When the gas-phase reaction HfCl4 + HOSiH2OSiH2OH → Hf(OSiH2OSiH2OH)Cl3 + HCl (second reactant: a molecular model of a pair of neighbouring silanols; surface modeled: silica) is calculated with transition-state theory with Eckart tunneling on r2SCAN-D4//ωB97X-D3(BJ) (remark: not checked against measurements; a proton relay through the neighboring OH wasn't searched, and can be far lower; another of the model's groups binds in the highest saddle, which may lie too low; overstated, as the saddle lies below the reactants), the log10 of the rate constant in cm³ molecule⁻¹ s⁻¹ (100 °C, high-pressure limit) is -9.6, the log10 of the rate constant in cm³ molecule⁻¹ s⁻¹ (200 °C, high-pressure limit) is -9.8, the log10 of the rate constant in cm³ molecule⁻¹ s⁻¹ (300 °C, high-pressure limit) is -10.6 and the log10 of the rate constant in cm³ molecule⁻¹ s⁻¹ (400 °C, high-pressure limit) is -11.4.
When the gas-phase oxidative addition Rh(MeCp) + Si2H6 → Rh(MeCp)(SiH3)2 is calculated with transition-state theory with Eckart tunneling on r2SCAN-D4//ωB97X-D3(BJ) (remark: the same calculation in ωB97M-V missed its lab check on rates; in ωB97M-V at 300 °C it's limited by collisions, so only an upper bound; needs a change of spin, so may be far slower; overstated, as the saddle lies below the reactants; may be far slower at low pressure; a path in another spin may be far faster), the log10 of the rate constant in cm³ molecule⁻¹ s⁻¹ (100 °C, triplet path, high-pressure limit) is -9.5, the log10 of the rate constant in cm³ molecule⁻¹ s⁻¹ (200 °C, triplet path, high-pressure limit) is -9.4, the log10 of the rate constant in cm³ molecule⁻¹ s⁻¹ (300 °C, triplet path, high-pressure limit) is -9.4 and the log10 of the rate constant in cm³ molecule⁻¹ s⁻¹ (400 °C, triplet path, high-pressure limit) is -9.4.
We ran transition-state theory with Eckart tunneling on ωB97M-V//ωB97X-D3(BJ) on the gas-phase oxidative addition of H₂O to RhH(CO)₃ to form RhH₂(OH)(CO)₃ (remark: this method missed its lab check on rates; may be far slower at low pressure) and found that its log10 of the rate constant in cm³ molecule⁻¹ s⁻¹ (100 °C, high-pressure limit) is -35.2, its log10 of the rate constant in cm³ molecule⁻¹ s⁻¹ (200 °C, high-pressure limit) is -30.6, its log10 of the rate constant in cm³ molecule⁻¹ s⁻¹ (300 °C, high-pressure limit) is -27.5 and its log10 of the rate constant in cm³ molecule⁻¹ s⁻¹ (400 °C, high-pressure limit) is -25.3.
We ran transition-state theory with Eckart tunneling on PBE0-D3(BJ)//ωB97X-D3(BJ) on the gas-phase reaction MoOF4 + Si(OOH)(OSiH3)3 → Mo(OOSi(OSiH3)3)(OH)F4 (second reactant: a molecular model of a hydroperoxide; surface modeled: silica) (remark: not checked against measurements; another of the model's groups binds in the highest saddle, which may lie too low) and found that its log10 of the rate constant in cm³ molecule⁻¹ s⁻¹ (100 °C, high-pressure limit) is -27.7, its log10 of the rate constant in cm³ molecule⁻¹ s⁻¹ (200 °C, high-pressure limit) is -25.5, its log10 of the rate constant in cm³ molecule⁻¹ s⁻¹ (300 °C, high-pressure limit) is -24.0 and its log10 of the rate constant in cm³ molecule⁻¹ s⁻¹ (400 °C, high-pressure limit) is -22.9.
We ran transition-state theory with Eckart tunneling on PW6B95-D3(BJ)//ωB97X-D3(BJ) on the gas-phase protolysis MoO2Br2 + HCl → MoO2BrCl + HBr (remark: the same calculation in ωB97M-V missed its lab check on rates) and found that its log10 of the rate constant in cm³ molecule⁻¹ s⁻¹ (100 °C, high-pressure limit) is -21.6, its log10 of the rate constant in cm³ molecule⁻¹ s⁻¹ (200 °C, high-pressure limit) is -19.8, its log10 of the rate constant in cm³ molecule⁻¹ s⁻¹ (300 °C, high-pressure limit) is -18.7 and its log10 of the rate constant in cm³ molecule⁻¹ s⁻¹ (400 °C, high-pressure limit) is -17.8.
We ran transition-state theory with Eckart tunneling on PBE0-D3(BJ)//ωB97X-D3(BJ) on the gas-phase addition reaction of MoO₂I₂ with HI giving MoO(OH)I₃ (remark: not checked against measurements; part of the path wasn't followed, so the barrier may be higher; may be far slower at low pressure) and found that its log10 of the rate constant in cm³ molecule⁻¹ s⁻¹ (100 °C, high-pressure limit) is -19.6, its log10 of the rate constant in cm³ molecule⁻¹ s⁻¹ (200 °C, high-pressure limit) is -18.4, its log10 of the rate constant in cm³ molecule⁻¹ s⁻¹ (300 °C, high-pressure limit) is -17.6 and its log10 of the rate constant in cm³ molecule⁻¹ s⁻¹ (400 °C, high-pressure limit) is -17.0.
We ran transition-state theory with Eckart tunneling on PW6B95-D3(BJ)//ωB97X-D3(BJ) on the gas-phase protolysis Rh(C2H4)2Cp + HCl → Rh(C2H4)2Cl + CpH (remark: the same calculation in ωB97M-V missed its lab check on rates; a lower saddle may exist) and found that its log10 of the rate constant in cm³ molecule⁻¹ s⁻¹ (100 °C, high-pressure limit) is -27.2, its log10 of the rate constant in cm³ molecule⁻¹ s⁻¹ (200 °C, high-pressure limit) is -24.3, its log10 of the rate constant in cm³ molecule⁻¹ s⁻¹ (300 °C, high-pressure limit) is -22.4 and its log10 of the rate constant in cm³ molecule⁻¹ s⁻¹ (400 °C, high-pressure limit) is -21.0.
When the gas-phase reaction MoO2Br2 + Si(NH2)4 → MoO(NHSi(NH2)3)(OH)Br2 (second reactant: a molecular model of an amino group; surface modeled: silicon nitride) is calculated with transition-state theory with Eckart tunneling on ωB97M-V//ωB97X-D3(BJ) (ωB97X-V for some structures) (remark: not checked against measurements; another of the model's groups binds in the highest saddle, which may lie too low), the log10 of the rate constant in cm³ molecule⁻¹ s⁻¹ (100 °C, high-pressure limit) is -23.6, the log10 of the rate constant in cm³ molecule⁻¹ s⁻¹ (200 °C, high-pressure limit) is -22.0, the log10 of the rate constant in cm³ molecule⁻¹ s⁻¹ (300 °C, high-pressure limit) is -20.9 and the log10 of the rate constant in cm³ molecule⁻¹ s⁻¹ (400 °C, high-pressure limit) is -20.1.
We ran transition-state theory with Eckart tunneling on PW6B95-D3(BJ)//ωB97X-D3(BJ) on the gas-phase reaction RuO4 + SiH(OSiH3)3 → RuH(O)3(OSi(OSiH3)3) (second reactant: a molecular model of a hydride; surface modeled: silica) (remark: not checked against measurements) and found that its log10 of the rate constant in cm³ molecule⁻¹ s⁻¹ (100 °C, high-pressure limit) is -32.2, its log10 of the rate constant in cm³ molecule⁻¹ s⁻¹ (200 °C, high-pressure limit) is -28.5, its log10 of the rate constant in cm³ molecule⁻¹ s⁻¹ (300 °C, high-pressure limit) is -26.1 and its log10 of the rate constant in cm³ molecule⁻¹ s⁻¹ (400 °C, high-pressure limit) is -24.4.
When the gas-phase reaction Ru(chd)(CO)2 + SiF(OH)(OSiH3)2 → RuH(OSiF(OSiH3)2)(chd)(CO)2 (second reactant: a molecular model of a silanol beside a fluoride; surface modeled: silica; chd: 1,3-cyclohexadiene) is calculated with transition-state theory with Eckart tunneling on ωB97M-V//ωB97X-D3(BJ) (remark: not checked against measurements; part of the path wasn't followed, so the barrier may be higher), the log10 of the rate constant in cm³ molecule⁻¹ s⁻¹ (100 °C, high-pressure limit) is -25.5, the log10 of the rate constant in cm³ molecule⁻¹ s⁻¹ (200 °C, high-pressure limit) is -23.9, the log10 of the rate constant in cm³ molecule⁻¹ s⁻¹ (300 °C, high-pressure limit) is -22.8 and the log10 of the rate constant in cm³ molecule⁻¹ s⁻¹ (400 °C, high-pressure limit) is -22.0.
When the gas-phase ligand exchange RhCl(CO)2 + Si2H6 → RhH(CO)2 + SiH3SiH2Cl is calculated with transition-state theory with Eckart tunneling on r2SCAN-D4//ωB97X-D3(BJ) (remark: not checked against measurements; one step's saddle wasn't found in DFT; overstated, as the saddle lies below the reactants; the pair may be trapped as a complex), the log10 of the rate constant in cm³ molecule⁻¹ s⁻¹ (100 °C, high-pressure limit) is -9.9, the log10 of the rate constant in cm³ molecule⁻¹ s⁻¹ (200 °C, high-pressure limit) is -9.8, the log10 of the rate constant in cm³ molecule⁻¹ s⁻¹ (300 °C, high-pressure limit) is -10.1 and the log10 of the rate constant in cm³ molecule⁻¹ s⁻¹ (400 °C, high-pressure limit) is -10.7.
We ran transition-state theory with Eckart tunneling on CCSD(T)//ωB97X-D3(BJ) on the gas-phase silylation reaction WOCl₄ + SiHCl₃ → WO(SiCl₃)Cl₃ + HCl (remark: not checked against measurements; its basis overbinds saddles with such heavy atoms, so the barrier is probably too low) and found that its log10 of the rate constant in cm³ molecule⁻¹ s⁻¹ (100 °C, high-pressure limit) is -36.5, its log10 of the rate constant in cm³ molecule⁻¹ s⁻¹ (200 °C, high-pressure limit) is -32.0, its log10 of the rate constant in cm³ molecule⁻¹ s⁻¹ (300 °C, high-pressure limit) is -29.0 and its log10 of the rate constant in cm³ molecule⁻¹ s⁻¹ (400 °C, high-pressure limit) is -26.9.
When the gas-phase ligand exchange Ta((CH3)3CN)(N(CH3)2)3 + AlH3 → TaH((CH3)3CN)(N(CH3)2)2 + AlH2(N(CH3)2) is calculated with transition-state theory with Eckart tunneling on ωB97M-V//ωB97X-D3(BJ) (remark: not checked against measurements; in ωB97M-V at 300 °C it's limited by collisions, so only an upper bound; overstated, as the saddle lies below the reactants; the pair may be trapped as a complex), the log10 of the rate constant in cm³ molecule⁻¹ s⁻¹ (100 °C, high-pressure limit) is -9.4, the log10 of the rate constant in cm³ molecule⁻¹ s⁻¹ (200 °C, high-pressure limit) is -9.3, the log10 of the rate constant in cm³ molecule⁻¹ s⁻¹ (300 °C, high-pressure limit) is -9.3 and the log10 of the rate constant in cm³ molecule⁻¹ s⁻¹ (400 °C, high-pressure limit) is -9.3.
We ran transition-state theory with Eckart tunneling on r2SCAN-D4//ωB97X-D3(BJ) on the gas-phase reaction HfCpCl3 + SiH(OSiH3)3 → Hf(Si(OSiH3)3)Cl3 + CpH (second reactant: a molecular model of a hydride; surface modeled: silica) (remark: not checked against measurements; another of the model's groups binds in the highest saddle, which may lie too low) and found that its log10 of the rate constant in cm³ molecule⁻¹ s⁻¹ (100 °C, high-pressure limit) is -50.0, its log10 of the rate constant in cm³ molecule⁻¹ s⁻¹ (200 °C, high-pressure limit) is -43.0, its log10 of the rate constant in cm³ molecule⁻¹ s⁻¹ (300 °C, high-pressure limit) is -38.3 and its log10 of the rate constant in cm³ molecule⁻¹ s⁻¹ (400 °C, high-pressure limit) is -35.1.
We ran transition-state theory with Eckart tunneling on CCSD(T)//ωB97X-D3(BJ) on the gas-phase reaction NbBr₅ + HI → NbBr₄I + HBr (remark: the same calculation in ωB97M-V missed its lab check on rates; its basis overbinds saddles with such heavy atoms, so the barrier is probably too low) and found that its log10 of the rate constant in cm³ molecule⁻¹ s⁻¹ (100 °C, high-pressure limit) is -16.1, its log10 of the rate constant in cm³ molecule⁻¹ s⁻¹ (200 °C, high-pressure limit) is -15.6, its log10 of the rate constant in cm³ molecule⁻¹ s⁻¹ (300 °C, high-pressure limit) is -15.2 and its log10 of the rate constant in cm³ molecule⁻¹ s⁻¹ (400 °C, high-pressure limit) is -14.9.
We ran transition-state theory with Eckart tunneling on PBE0-D3(BJ)//ωB97X-D3(BJ) on the gas-phase reaction Si(CH3)2(N(CH3)2)2 + cyclo[NHSiH2NHSiH2] → Si(CH3)2(N(CH3)2)(NHSiH2NHSiH2N(CH3)2) (second reactant: a molecular model of a silazane ring of two Si; surface modeled: silicon nitride) (remark: not checked against measurements; a structure keeps a stray imaginary mode) and found that its log10 of the rate constant in cm³ molecule⁻¹ s⁻¹ (100 °C, high-pressure limit) is -23.6, its log10 of the rate constant in cm³ molecule⁻¹ s⁻¹ (200 °C, high-pressure limit) is -22.2, its log10 of the rate constant in cm³ molecule⁻¹ s⁻¹ (300 °C, high-pressure limit) is -21.2 and its log10 of the rate constant in cm³ molecule⁻¹ s⁻¹ (400 °C, high-pressure limit) is -20.6.
When the gas-phase abstraction Ru(CH2CHCHCH2)(PhEt) + H → Ru(cyclo[C(CH2CH2)CHCHCHCHCH])(CH2CHCHCH2) + H2 (PhEt: ethylbenzene) is calculated with transition-state theory with Eckart tunneling on PW6B95-D3(BJ)//ωB97X-D3(BJ) (remark: not checked against measurements), the log10 of the rate constant in cm³ molecule⁻¹ s⁻¹ (100 °C, high-pressure limit) is -15.2, the log10 of the rate constant in cm³ molecule⁻¹ s⁻¹ (200 °C, high-pressure limit) is -14.4, the log10 of the rate constant in cm³ molecule⁻¹ s⁻¹ (300 °C, high-pressure limit) is -13.8 and the log10 of the rate constant in cm³ molecule⁻¹ s⁻¹ (400 °C, high-pressure limit) is -13.3.
When the gas-phase ligand exchange MoO2(acac)2 + Si2H6 → MoH(O)2(acac) + CH3C(O)CHC(CH3)OSiH2SiH3 (acac: acetylacetonate) is calculated with transition-state theory with Eckart tunneling on r2SCAN-D4//ωB97X-D3(BJ) (remark: not checked against measurements; part of the path wasn't followed, so the barrier may be higher), the log10 of the rate constant in cm³ molecule⁻¹ s⁻¹ (100 °C, high-pressure limit) is -34.2, the log10 of the rate constant in cm³ molecule⁻¹ s⁻¹ (200 °C, high-pressure limit) is -30.2, the log10 of the rate constant in cm³ molecule⁻¹ s⁻¹ (300 °C, high-pressure limit) is -27.5 and the log10 of the rate constant in cm³ molecule⁻¹ s⁻¹ (400 °C, high-pressure limit) is -25.6.
We ran transition-state theory with Eckart tunneling on PBE0-D3(BJ)//ωB97X-D3(BJ) on the gas-phase silylation reaction RhCl(CO)₂ + SiH₂Cl₂ → Rh(SiHCl₂)(CO)₂ + HCl (remark: not checked against measurements; a lower saddle may exist) and found that its log10 of the rate constant in cm³ molecule⁻¹ s⁻¹ (100 °C, high-pressure limit) is -14.0, its log10 of the rate constant in cm³ molecule⁻¹ s⁻¹ (200 °C, high-pressure limit) is -14.1, its log10 of the rate constant in cm³ molecule⁻¹ s⁻¹ (300 °C, high-pressure limit) is -14.2 and its log10 of the rate constant in cm³ molecule⁻¹ s⁻¹ (400 °C, high-pressure limit) is -14.2.
When the gas-phase ligand exchange SnCl4 + Zn(C2H5)2 → Sn(C2H5)Cl3 + Zn(C2H5)Cl is calculated with transition-state theory with Eckart tunneling on PW6B95-D3(BJ)//ωB97X-D3(BJ) (remark: not checked against measurements), the log10 of the rate constant in cm³ molecule⁻¹ s⁻¹ (100 °C, high-pressure limit) is -16.0, the log10 of the rate constant in cm³ molecule⁻¹ s⁻¹ (200 °C, high-pressure limit) is -15.9, the log10 of the rate constant in cm³ molecule⁻¹ s⁻¹ (300 °C, high-pressure limit) is -15.8 and the log10 of the rate constant in cm³ molecule⁻¹ s⁻¹ (400 °C, high-pressure limit) is -15.7.
When the gas-phase protolysis Ru(EtCp)(dmpd) + N2H4 → Ru(NH2NH)(EtCp) + Hdmpd (Hdmpd: 2,4-dimethyl-1,3-pentadiene, dmpd: 2,4-dimethylpentadienyl) is calculated with transition-state theory with Eckart tunneling on PBE0-D3(BJ)//ωB97X-D3(BJ) (remark: the same calculation in ωB97M-V missed its lab check on rates), the log10 of the rate constant in cm³ molecule⁻¹ s⁻¹ (100 °C, high-pressure limit) is -27.9, the log10 of the rate constant in cm³ molecule⁻¹ s⁻¹ (200 °C, high-pressure limit) is -23.6, the log10 of the rate constant in cm³ molecule⁻¹ s⁻¹ (300 °C, high-pressure limit) is -21.8 and the log10 of the rate constant in cm³ molecule⁻¹ s⁻¹ (400 °C, high-pressure limit) is -20.7.
When the gas-phase addition reaction of MoO₂Cl₂ with SiH₄ giving Mo(SiH₃O)(OH)Cl₂ is calculated with transition-state theory with Eckart tunneling on CCSD(T)//ωB97X-D3(BJ) (remark: not checked against measurements; needs a change of spin, so may be far slower; may be far slower at low pressure; a path in another spin may be far faster; its basis overbinds saddles with such heavy atoms, so the barrier is probably too low), the log10 of the rate constant in cm³ molecule⁻¹ s⁻¹ (100 °C, singlet path, high-pressure limit) is -36.4, the log10 of the rate constant in cm³ molecule⁻¹ s⁻¹ (200 °C, singlet path, high-pressure limit) is -31.7, the log10 of the rate constant in cm³ molecule⁻¹ s⁻¹ (300 °C, singlet path, high-pressure limit) is -28.6 and the log10 of the rate constant in cm³ molecule⁻¹ s⁻¹ (400 °C, singlet path, high-pressure limit) is -26.3.
We ran transition-state theory with Eckart tunneling on r2SCAN-D4//ωB97X-D3(BJ) on the gas-phase reaction Si(CH3)3(NHSi(CH3)3) + HOSiH2OSiH2OH → Si(CH3)3(OSiH2OSiH2OH) + Si(CH3)3(NH2) (second reactant: a molecular model of a pair of neighbouring silanols; surface modeled: silica) (remark: not checked against measurements; a proton relay through the neighboring OH wasn't searched, and can be far lower) and found that its log10 of the rate constant in cm³ molecule⁻¹ s⁻¹ (100 °C, high-pressure limit) is -25.0, its log10 of the rate constant in cm³ molecule⁻¹ s⁻¹ (200 °C, high-pressure limit) is -23.6, its log10 of the rate constant in cm³ molecule⁻¹ s⁻¹ (300 °C, high-pressure limit) is -22.6 and its log10 of the rate constant in cm³ molecule⁻¹ s⁻¹ (400 °C, high-pressure limit) is -21.9.
When the gas-phase reaction SiH₄ + HI → SiH₃I + H₂ is calculated with transition-state theory with Eckart tunneling on r2SCAN-D4//ωB97X-D3(BJ) (remark: the same calculation in ωB97M-V missed its lab check on rates), the log10 of the rate constant in cm³ molecule⁻¹ s⁻¹ (100 °C, high-pressure limit) is -31.4, the log10 of the rate constant in cm³ molecule⁻¹ s⁻¹ (200 °C, high-pressure limit) is -27.2, the log10 of the rate constant in cm³ molecule⁻¹ s⁻¹ (300 °C, high-pressure limit) is -24.5 and the log10 of the rate constant in cm³ molecule⁻¹ s⁻¹ (400 °C, high-pressure limit) is -22.5.